Calculated properties

formula  space group  case  method  surface energy [J/m2]
TaW₃Si₈(001) surface  C2/m  11.9 Å film  PBEsol  2.63